Simulation summary

W2MnFe3 in P63/mmc | DFT (r2SCAN) | density ρ 13.01 g/cc | formation energy with respect to competing phases 137 meV per atom | cohesive energy (E_coh) 5.39 eV per atom | density of states at the Fermi level 0.76 per eV per atom
chromium arsenate in P2_1/c | r2SCAN+U | modulus of rigidity 139 GPa | E 348 GPa
Li2GeIrO6 in Pnn2, transition: Néel | r2SCAN fit to orders | mean-field Néel temperature T_N from energy mapping 296 K | paramagnetic Curie temperature θp by total-energy mapping of magnetic orders -359 K | magnon band width W_mag (fit to spin configurations) 53 meV | magnon velocity from energy mapping 35.3 km/s
Lu2MnSe4 in Fd-3m | DFT (r2SCAN) | total magnetic moment per atom 0.0 μ_B/atom
rhodium oxyhydroxide in P2_12_12_1 | r2SCAN+D4 | V/N 8 A^3/atom
Mn2TaAs2F3 in C2 | hybrid DFT (HSE06) | calculated electronic band gap 1.5 eV
MnCoPtAl in R-3m | DFT (r2SCAN) | calculated electronic band gap 0.0 eV
MnNi2Pd in P4/mmm | r2SCAN+rVV10 | ΔHf -0.2 eV per atom
NaLiMg3Sn2 in Ima2 | DFT (r2SCAN) | density ρ 3.42 g/cc | formation energy with respect to competing phases 16 meV per atom | cohesive energy (E_coh) 2.33 eV per atom | density of states at the Fermi level 0.017 per eV per atom
LiMg2AgC6 in P-1 | hybrid DFT (HSE06) | calculated electronic band gap 3.9 eV
Na2SnSeS2 in Cc | DFT (r2SCAN) | V/N 26 A^3/atom
CsB2F7 in C2 | hybrid DFT (HSE06) | calculated smallest direct band-gap energy Eg,dir 9.93 eV | density ρ 2.41 g/cc | formation energy with respect to competing phases 4 meV per atom
SbC2H5Cl2 in P-1 | r2SCAN+rVV10 | density ρ 2.65 g/cc | formation energy with respect to competing phases 65 meV per atom | cohesive energy (E_coh) 3.64 eV per atom
VNiSb in F-43m, transition: Curie | r2SCAN linear response | θCW (linear response) 875 K | magnon bandwidth from linear-response theory 306 meV | linear-response spin-wave stiffness constant 703 meV Å²
YAg2BiSe4 in R-3m | r2SCAN+rVV10 | ΔHf -0.9 eV per atom
spinel mercury chromium sulfide | r2SCAN+rVV10 | density ρ 5.33 g/cc | formation energy with respect to competing phases -36 meV per atom | cohesive energy (E_coh) 3.80 eV per atom [expt.: density 5.32 g/cm³ (spinel)]